Simulation summary

Formula; Symmetry; Case; Method; Remark; Result
diamond cubic Si; Fd-3m; interstitial H next to interstitial H, charge 0; r2SCAN meta-GGA; "such values missed their lab check; one k-point can split like atoms by about 0.3 eV; the frozen core may make Si's shifts 10 to 20% too large"; "initial-state Si 2p BE shift vs. the perfect crystal (avg. of 4 atoms, 2.4 Å from defect center) 0.07 eV; initial-state Si 2p core-level binding energy shift relative to the pristine crystal, averaged over 4 atoms at 2.7 Å from the defect center (lower value of 2 inequivalent site types at that distance) -0.01 eV; Si 2p BE(defective) − BE(pristine), initial state only, 2-atom mean for the higher-valued of 2 kinds of site at 2.7 Å from the defect centre 0.06 eV; initial-state Si 2p BE shift vs. the perfect crystal (avg. of 4 atoms, 4.5 Å from defect center) 0.01 eV; initial-state Si 2p BE shift vs. the perfect crystal (avg. of 2 atoms, 4.7 Å from defect center) -0.05 eV"
4H-SiC; -; O-P pair (O_i–P_Si), polytype 4H, defect charge -1, Si position with 4-fold C coordination at 1.88-1.89 Å; r2SCAN meta-GGA; such values missed their lab check; "initial-state shift in Si 2p core-electron binding energy (ΔCEBE) from its perfect-crystal value, for a single atom 3.9 Å from the defect center -0.51 eV; initial-state shift in C 1s core-electron binding energy (ΔCEBE) from its perfect-crystal value, for a single atom 4.1 Å from the defect center -0.55 eV; initial-state Si 2p BE shift vs. the perfect crystal (avg. of 3 atoms, 4.4 Å from defect center) -0.53 eV"
low quartz (SiO2); -; S-F pair (S_O–F_O), charge state -1; r2SCAN meta-GGA; "such values missed their lab check; the frozen core may make Si's shifts 10 to 20% too large"; "initial-state shift in Si 2p core-electron binding energy (ΔCEBE) from its perfect-crystal value, for a single atom 0.4 Å from the defect center -1.25 eV; initial-state shift in Si 2p core-electron binding energy (ΔCEBE) from its perfect-crystal value, for a single atom 2.1 Å from the defect center -1.36 eV; initial-state shift in Si 2p core-electron binding energy (ΔCEBE) from its perfect-crystal value, for a single atom 3.2 Å from the defect center -0.99 eV; initial-state shift in Si 2p core-electron binding energy (ΔCEBE) from its perfect-crystal value, for a single atom 3.6 Å from the defect center -1.15 eV; initial-state shift in Si 2p core-electron binding energy (ΔCEBE) from its perfect-crystal value, for a single atom 4.0 Å from the defect center -0.69 eV; initial-state shift in Si 2p core-electron binding energy (ΔCEBE) from its perfect-crystal value, for a single atom 4.5 Å from the defect center -0.57 eV"
β-Si3N4; P63/m, no. 176; Sb at the N position, defect charge +2, at the N position coordinated by 3 silicon atoms at 1.73 Å; r2SCAN meta-GGA; "such values missed their lab check; the frozen core may make Si's shifts 10 to 20% too large"; "initial-state Si 2p BE shift vs. the perfect crystal (avg. of 3 atoms, 2.4 Å from defect center) 0.99 eV; initial-state Si 2p BE shift vs. the perfect crystal (avg. of 3 atoms, 3.2 Å from defect center) 1.45 eV; initial-state Si 2p BE shift vs. the perfect crystal (avg. of 3 atoms, 3.6 Å from defect center) 1.22 eV"